Relaxed structures from a DFT study of P on S's site at the Zn core of the 30° Shockley partial in ZnS (F-43m)

They can include metastable forms and reference structures, such as a clean host or a free molecule. Learned potentials proposed many of the starting structures, and made any amorphous part.

The defect in the perfect supercell (PS287Zn288, net moment 1 μB), relaxed in r2SCAN:
576
Lattice="19.8046 -18.672 0 19.8046 18.672 0 0 0 15.2456" pbc="T T T"
S 19.808 -16.335 0
Zn 22.008 -15.559 0.001
S 15.403 -13.221 0.001
S 22.004 -13.225 0
Zn 17.604 -12.444 0.001
Zn 24.204 -12.449 0.001
S 11.001 -10.115 0
S 17.603 -10.11 0
S 24.201 -10.115 0.001
Zn 13.202 -9.335 0
Zn 19.803 -9.334 0
Zn 26.401 -9.339 0.001
S 13.202 -7.001 0
S 19.803 -7 0
S 26.397 -7.005 0.004
Zn 8.801 -6.225 0
Zn 15.402 -6.223 0
Zn 22.004 -6.223 0.001
Zn 28.596 -6.221 0.006
S 8.802 -3.891 0
S 15.404 -3.889 0
S 22.009 -3.888 0
S 28.619 -3.891 0.017
Zn 30.867 -3.161 0.032
Zn 4.401 -3.113 -0.001
Zn 11.003 -3.112 0
Zn 17.605 -3.11 0
Zn 24.212 -3.114 -0.001
S 4.402 -0.779 0
S 11.004 -0.778 0
S 17.605 -0.776 0
S 24.21 -0.779 0.001
S 30.815 -0.795 0.015
S 37.416 -0.771 0.001
Zn 0.006 0.003 0.001
Zn 6.603 -0.002 0
Zn 13.204 0 0
Zn 19.806 0.001 0.001
Zn 26.413 -0.005 0.001
Zn 33.005 0.006 0.004
S 6.602 2.332 0
S 13.204 2.334 0
S 19.805 2.335 0
S 26.409 2.33 0.001
S 33.008 2.341 0.004
Zn 8.803 3.109 0
Zn 15.404 3.115 0
Zn 22.006 3.112 0.001
Zn 28.611 3.104 -0.001
Zn 35.209 3.117 0.001
S 8.801 5.442 0
S 22.005 5.446 0
S 28.608 5.44 0
Zn 11.002 6.22 0.001
Zn 17.603 6.228 -0.001
Zn 24.206 6.223 0
Zn 30.807 6.223 0
S 10.998 8.554 0
S 24.205 8.557 -0.001
Zn 26.405 9.334 0
S 26.405 11.668 -0.001
Zn 22.002 12.448 -0.002
Zn 18.705 -15.558 1.906
S 18.703 -13.224 1.906
S 25.305 -13.227 1.906
Zn 14.303 -12.445 1.907
Zn 20.904 -12.447 1.906
S 14.302 -10.111 1.906
S 20.902 -10.113 1.906
S 27.504 -10.116 1.906
Zn 9.901 -9.337 1.905
Zn 16.502 -9.334 1.906
Zn 23.102 -9.336 1.907
S 9.901 -7.003 1.905
S 16.503 -7 1.906
S 23.101 -7.002 1.907
S 29.704 -7.003 1.907
Zn 12.102 -6.224 1.906
Zn 18.703 -6.222 1.906
Zn 25.301 -6.225 1.909
Zn 31.907 -6.225 1.905
S 5.501 -3.892 1.905
S 12.103 -3.89 1.906
S 18.706 -3.888 1.906
S 25.305 -3.891 1.909
Zn 7.702 -3.113 1.905
Zn 14.304 -3.111 1.906
Zn 20.907 -3.111 1.905
Zn 27.507 -3.115 1.91
Zn 34.112 -3.111 1.904
S 1.103 -0.777 1.907
S 7.703 -0.779 1.906
S 14.305 -0.777 1.906
S 20.907 -0.777 1.906
S 27.509 -0.78 1.91
S 34.11 -0.775 1.908
Zn 3.303 0 1.906
Zn 9.903 -0.001 1.906
Zn 16.505 0.002 1.906
Zn 23.108 -0.001 1.906
Zn 29.711 -0.004 1.909
Zn 36.309 0.003 1.906
S 3.302 2.334 1.906
S 9.903 2.333 1.906
S 16.505 2.336 1.905
S 23.107 2.334 1.907
S 29.709 2.332 1.908
S 36.309 2.337 1.906
Zn 5.503 3.111 1.906
Zn 12.104 3.111 1.906
Zn 18.705 3.114 1.906
Zn 25.308 3.11 1.906
Zn 31.908 3.115 1.909
S 12.103 5.445 1.906
S 18.703 5.448 1.904
S 25.306 5.444 1.906
S 31.907 5.449 1.907
Zn 7.701 6.223 1.905
Zn 14.301 6.23 1.901
Zn 20.905 6.225 1.905
Zn 27.507 6.221 1.905
S 14.297 8.567 1.896
S 20.903 8.559 1.904
S 27.506 8.555 1.905
Zn 9.899 9.336 1.906
Zn 16.498 9.345 1.899
Zn 23.104 9.335 1.905
S 16.49 11.68 1.89
S 23.103 11.669 1.904
Zn 25.304 12.446 1.905
Zn 18.695 12.451 1.899
S 18.7 14.785 1.899
Zn 20.903 15.561 1.902
S 31.916 -3.894 1.965
S 19.806 -16.337 3.811
Zn 22.006 -15.559 3.811
S 15.403 -13.224 3.812
S 22.005 -13.225 3.811
Zn 17.603 -12.447 3.812
Zn 24.205 -12.448 3.811
S 11.001 -10.113 3.812
S 17.602 -10.113 3.812
S 24.204 -10.114 3.812
Zn 13.201 -9.335 3.812
Zn 19.802 -9.335 3.812
Zn 26.404 -9.336 3.811
S 13.202 -7.001 3.811
S 19.802 -7.001 3.812
S 26.404 -7.003 3.812
Zn 8.8 -6.225 3.811
Zn 15.402 -6.222 3.811
Zn 22.002 -6.223 3.813
Zn 28.606 -6.224 3.812
S 8.802 -3.891 3.811
S 15.404 -3.888 3.811
S 22.004 -3.889 3.813
S 28.602 -3.89 3.82
S 35.215 -3.889 3.81
Zn 4.401 -3.113 3.81
Zn 11.003 -3.113 3.811
Zn 17.605 -3.11 3.812
Zn 24.204 -3.112 3.813
Zn 30.798 -3.105 3.837
S 4.403 -0.779 3.811
S 11.004 -0.779 3.811
S 17.606 -0.776 3.812
S 24.207 -0.778 3.814
S 30.806 -0.774 3.821
S 37.411 -0.776 3.811
Zn 0.002 0.002 3.811
Zn 6.603 -0.001 3.811
Zn 13.204 0 3.811
Zn 19.807 0.002 3.812
Zn 26.408 -0.001 3.814
Zn 33.009 0 3.812
S 6.602 2.333 3.811
S 13.204 2.334 3.811
S 19.805 2.336 3.812
S 26.407 2.333 3.814
S 33.008 2.335 3.813
Zn 8.803 3.111 3.811
Zn 15.404 3.115 3.809
Zn 22.007 3.112 3.812
Zn 28.607 3.111 3.813
Zn 35.208 3.114 3.812
S 8.802 5.445 3.811
S 15.402 5.449 3.806
S 22.005 5.447 3.811
S 28.607 5.445 3.812
Zn 11.002 6.223 3.811
Zn 17.603 6.228 3.808
Zn 24.206 6.223 3.812
Zn 30.806 6.225 3.813
S 11.001 8.556 3.81
S 17.599 8.563 3.804
S 24.204 8.557 3.811
Zn 13.202 9.333 3.809
Zn 19.801 9.338 3.808
Zn 26.405 9.333 3.811
S 13.205 11.665 3.808
S 19.799 11.672 3.805
S 26.405 11.668 3.811
Zn 15.403 12.45 3.807
Zn 22.001 12.448 3.808
S 22.005 14.782 3.808
Zn 17.608 15.562 3.81
Zn 18.705 -15.559 5.717
S 18.704 -13.225 5.717
S 25.306 -13.226 5.717
Zn 14.303 -12.447 5.717
Zn 20.904 -12.447 5.717
S 14.302 -10.113 5.717
S 20.903 -10.113 5.717
S 27.505 -10.115 5.717
Zn 9.901 -9.336 5.717
Zn 16.502 -9.334 5.717
Zn 23.104 -9.336 5.717
S 9.901 -7.002 5.717
S 16.502 -7 5.717
S 23.103 -7.002 5.718
S 29.707 -7.004 5.716
Zn 12.101 -6.224 5.717
Zn 18.702 -6.222 5.717
Zn 25.304 -6.225 5.717
Zn 31.908 -6.228 5.712
S 5.501 -3.892 5.716
S 12.103 -3.89 5.717
S 18.705 -3.888 5.718
S 25.301 -3.891 5.72
S 31.915 -3.895 5.718
Zn 7.701 -3.113 5.716
Zn 14.304 -3.111 5.717
Zn 20.905 -3.11 5.719
Zn 27.499 -3.112 5.721
Zn 34.113 -3.111 5.714
S 1.102 -0.777 5.716
S 7.703 -0.779 5.717
S 14.305 -0.777 5.717
S 20.906 -0.776 5.719
S 27.506 -0.778 5.722
S 34.11 -0.777 5.717
Zn 3.303 0 5.717
Zn 9.903 -0.001 5.717
Zn 16.505 0.002 5.717
Zn 23.108 0 5.72
Zn 29.705 0.006 5.723
Zn 36.31 0.001 5.717
S 3.302 2.334 5.717
S 9.903 2.333 5.717
S 16.504 2.337 5.716
S 23.107 2.334 5.719
S 29.707 2.337 5.721
S 36.309 2.335 5.717
Zn 5.502 3.112 5.717
Zn 12.103 3.111 5.717
Zn 18.705 3.115 5.717
Zn 25.308 3.11 5.721
Zn 31.909 3.113 5.718
S 12.103 5.444 5.716
S 18.702 5.45 5.715
S 25.306 5.444 5.719
S 31.907 5.447 5.718
Zn 7.701 6.223 5.717
Zn 14.303 6.221 5.715
Zn 20.904 6.226 5.716
Zn 27.507 6.221 5.719
S 14.304 8.554 5.712
S 20.901 8.56 5.715
S 27.505 8.556 5.718
Zn 9.902 9.334 5.716
Zn 16.503 9.337 5.714
Zn 23.103 9.336 5.716
S 16.504 11.67 5.712
S 23.101 11.67 5.715
Zn 18.704 12.449 5.714
Zn 25.303 12.446 5.716
S 18.709 14.783 5.714
Zn 20.909 15.561 5.715
S 19.806 -16.337 7.623
Zn 22.006 -15.559 7.622
S 15.403 -13.224 7.623
S 22.005 -13.225 7.623
Zn 17.603 -12.447 7.623
Zn 24.205 -12.448 7.622
S 11.001 -10.114 7.623
S 17.602 -10.113 7.623
S 24.204 -10.114 7.622
Zn 13.201 -9.335 7.623
Zn 19.802 -9.335 7.622
Zn 26.405 -9.337 7.622
S 13.202 -7.001 7.623
S 19.802 -7.001 7.623
S 26.405 -7.003 7.622
Zn 8.8 -6.225 7.623
Zn 15.402 -6.223 7.623
Zn 22.002 -6.223 7.622
Zn 28.607 -6.227 7.621
S 8.802 -3.891 7.622
S 15.404 -3.889 7.623
S 22.006 -3.889 7.625
S 28.605 -3.892 7.624
S 35.218 -3.89 7.615
Zn 4.402 -3.113 7.622
Zn 11.002 -3.113 7.623
Zn 17.605 -3.11 7.624
Zn 24.207 -3.112 7.628
Zn 30.801 -3.108 7.599
S 4.403 -0.779 7.622
S 11.004 -0.779 7.622
S 17.605 -0.776 7.623
S 24.208 -0.778 7.627
S 30.809 -0.777 7.625
S 37.412 -0.776 7.622
Zn 0.002 0.002 7.622
Zn 6.603 -0.001 7.622
Zn 13.204 -0.001 7.623
Zn 19.806 0.002 7.624
Zn 26.41 -0.002 7.63
Zn 33.011 0 7.623
S 6.602 2.333 7.622
S 13.204 2.333 7.622
S 19.805 2.336 7.623
S 26.408 2.332 7.628
S 33.008 2.335 7.623
Zn 8.803 3.111 7.622
Zn 15.404 3.113 7.623
Zn 22.006 3.113 7.624
Zn 28.609 3.108 7.63
Zn 35.209 3.113 7.623
S 8.802 5.444 7.622
S 15.403 5.447 7.622
S 22.004 5.447 7.623
S 28.607 5.442 7.626
Zn 11.002 6.222 7.621
Zn 17.603 6.227 7.622
Zn 24.205 6.223 7.624
Zn 30.806 6.225 7.623
S 11.002 8.555 7.621
S 17.6 8.562 7.623
S 24.203 8.557 7.622
Zn 13.203 9.33 7.618
Zn 19.802 9.338 7.622
Zn 26.405 9.334 7.623
S 13.207 11.661 7.613
S 19.8 11.672 7.623
S 26.404 11.668 7.622
Zn 15.405 12.448 7.62
Zn 22.002 12.448 7.622
S 22.006 14.782 7.622
Zn 17.611 15.562 7.619
Zn 18.705 -15.558 9.528
S 18.703 -13.224 9.528
S 25.305 -13.227 9.528
Zn 14.302 -12.446 9.528
Zn 20.904 -12.447 9.528
S 14.302 -10.112 9.528
S 20.902 -10.113 9.528
S 27.504 -10.116 9.528
Zn 9.901 -9.337 9.529
Zn 16.502 -9.334 9.528
Zn 23.102 -9.336 9.527
S 9.901 -7.003 9.528
S 16.503 -7 9.528
S 23.101 -7.002 9.527
S 29.706 -7.006 9.526
Zn 12.101 -6.224 9.528
Zn 18.703 -6.222 9.529
Zn 25.301 -6.226 9.526
Zn 31.911 -6.238 9.518
S 5.501 -3.892 9.528
S 12.103 -3.89 9.528
S 18.705 -3.888 9.529
S 25.311 -3.891 9.533
S 31.928 -3.905 9.47
Zn 7.702 -3.114 9.528
Zn 14.303 -3.111 9.529
Zn 20.906 -3.111 9.531
Zn 27.514 -3.117 9.534
Zn 34.124 -3.112 9.523
S 1.104 -0.777 9.527
S 7.703 -0.78 9.528
S 14.304 -0.777 9.529
S 20.906 -0.776 9.53
S 27.513 -0.783 9.536
S 34.111 -0.777 9.528
Zn 3.304 0 9.527
Zn 9.903 -0.002 9.528
Zn 16.505 0.001 9.529
Zn 23.108 0 9.533
Zn 29.717 -0.013 9.539
Zn 36.311 0.003 9.528
S 3.302 2.334 9.528
S 9.903 2.332 9.528
S 16.504 2.336 9.529
S 23.106 2.334 9.53
S 29.712 2.323 9.536
S 36.31 2.337 9.528
Zn 5.503 3.111 9.528
Zn 12.104 3.11 9.528
Zn 18.704 3.114 9.529
Zn 25.307 3.11 9.533
Zn 31.909 3.114 9.528
S 12.103 5.443 9.527
S 18.703 5.449 9.528
S 25.306 5.444 9.53
S 31.906 5.447 9.528
Zn 7.701 6.222 9.528
Zn 14.303 6.224 9.528
Zn 20.904 6.225 9.529
Zn 27.507 6.221 9.532
S 14.301 8.559 9.528
S 20.902 8.559 9.528
S 27.505 8.555 9.529
Zn 9.899 9.333 9.526
Zn 16.5 9.343 9.529
Zn 23.103 9.336 9.528
S 16.495 11.677 9.534
S 23.103 11.67 9.528
Zn 25.304 12.446 9.528
Zn 18.698 12.45 9.529
S 18.707 14.785 9.527
Zn 20.907 15.561 9.528
S 19.808 -16.334 11.433
Zn 22.008 -15.559 11.433
S 15.403 -13.221 11.433
S 22.004 -13.225 11.434
Zn 17.604 -12.444 11.434
Zn 24.204 -12.449 11.433
S 11.001 -10.115 11.434
S 17.603 -10.111 11.434
S 24.201 -10.116 11.433
Zn 13.201 -9.335 11.434
Zn 19.803 -9.334 11.434
Zn 26.401 -9.34 11.432
S 13.202 -7.001 11.434
S 19.803 -6.999 11.434
S 26.396 -7.006 11.431
Zn 8.801 -6.225 11.434
Zn 15.402 -6.223 11.434
Zn 22.004 -6.222 11.435
Zn 28.595 -6.23 11.428
S 8.802 -3.891 11.434
S 15.404 -3.889 11.434
S 22.01 -3.888 11.436
S 28.628 -3.897 11.436
S 35.21 -3.872 11.438
Zn 30.868 -3.173 11.383
Zn 4.401 -3.113 11.434
Zn 11.002 -3.113 11.434
Zn 17.605 -3.11 11.435
Zn 24.212 -3.113 11.44
S 4.402 -0.779 11.434
S 11.003 -0.779 11.434
S 17.605 -0.776 11.435
S 24.21 -0.779 11.437
S 30.824 -0.811 11.441
S 37.417 -0.771 11.432
Zn 0.007 0.004 11.432
Zn 6.603 -0.002 11.434
Zn 13.204 0 11.434
Zn 19.806 0.002 11.436
Zn 26.412 -0.005 11.442
Zn 33.012 0.006 11.434
S 6.602 2.332 11.434
S 13.204 2.334 11.434
S 19.805 2.336 11.435
S 26.409 2.33 11.438
S 33.008 2.34 11.432
Zn 8.803 3.108 11.433
Zn 15.403 3.114 11.434
Zn 22.006 3.113 11.436
Zn 28.611 3.104 11.441
Zn 35.21 3.117 11.433
S 8.801 5.441 11.433
S 15.402 5.449 11.434
S 22.004 5.447 11.434
S 28.608 5.439 11.436
Zn 11.001 6.218 11.432
Zn 17.603 6.228 11.434
Zn 24.205 6.223 11.435
Zn 30.807 6.223 11.435
S 10.998 8.551 11.432
S 17.601 8.562 11.434
S 24.204 8.557 11.434
Zn 13.196 9.337 11.431
Zn 19.802 9.338 11.434
Zn 26.405 9.334 11.435
S 13.187 11.671 11.436
S 19.8 11.672 11.434
S 26.405 11.668 11.434
Zn 22.002 12.448 11.434
Zn 15.385 12.466 11.439
S 22.005 14.782 11.434
Zn 17.605 15.567 11.431
Zn 18.715 -15.547 13.34
S 18.707 -13.216 13.34
S 25.299 -13.233 13.34
Zn 14.303 -12.447 13.34
Zn 20.908 -12.443 13.34
S 14.302 -10.112 13.34
S 20.904 -10.11 13.34
S 27.488 -10.132 13.34
Zn 9.901 -9.337 13.34
Zn 16.502 -9.334 13.34
Zn 23.105 -9.334 13.34
S 9.901 -7.003 13.34
S 16.503 -7 13.34
S 23.104 -7 13.34
S 29.652 -7.047 13.339
Zn 12.102 -6.224 13.34
Zn 18.703 -6.222 13.34
Zn 25.305 -6.224 13.341
Zn 31.809 -6.214 13.314
S 5.501 -3.891 13.339
S 12.103 -3.89 13.34
S 18.706 -3.888 13.34
S 25.321 -3.89 13.342
Zn 7.702 -3.113 13.34
Zn 14.303 -3.111 13.34
Zn 20.907 -3.111 13.341
Zn 27.531 -3.121 13.35
Zn 34.064 -3.032 13.323
S 1.102 -0.777 13.34
S 7.703 -0.78 13.34
S 14.304 -0.777 13.34
S 20.907 -0.777 13.341
S 27.516 -0.785 13.344
S 34.139 -0.716 13.341
Zn 3.303 -0.002 13.34
Zn 9.903 -0.001 13.34
Zn 16.505 0.002 13.34
Zn 23.108 0 13.342
Zn 29.724 -0.024 13.35
Zn 36.339 0.029 13.339
S 3.3 2.332 13.34
S 9.903 2.332 13.34
S 16.504 2.336 13.34
S 23.107 2.334 13.341
S 29.714 2.317 13.342
S 36.32 2.358 13.34
Zn 5.5 3.106 13.34
Zn 12.103 3.111 13.34
Zn 18.705 3.114 13.34
Zn 25.308 3.11 13.342
Zn 31.909 3.111 13.341
S 12.102 5.445 13.339
S 18.703 5.448 13.339
S 25.306 5.444 13.341
S 31.907 5.446 13.34
Zn 7.695 6.21 13.34
Zn 14.301 6.228 13.339
Zn 20.904 6.225 13.34
Zn 27.507 6.22 13.341
S 14.298 8.564 13.338
S 20.903 8.559 13.339
S 27.506 8.555 13.34
Zn 9.884 9.3 13.338
Zn 16.499 9.344 13.338
Zn 23.104 9.336 13.339
S 16.494 11.678 13.337
S 23.103 11.67 13.339
Zn 25.304 12.447 13.339
Zn 18.696 12.452 13.338
S 18.702 14.786 13.338
Zn 20.903 15.561 13.339
P 31.914 -3.885 13.355
S 35.195 -3.869 15.228
S 15.403 5.449 15.244
S 17.601 8.562 15.242
Zn 19.802 9.338 15.244
Zn 13.192 9.35 15.237
S 13.177 11.69 15.222
S 19.8 11.672 15.242
Zn 15.381 12.469 15.231
S 22.004 14.782 15.244
Zn 17.596 15.567 15.24
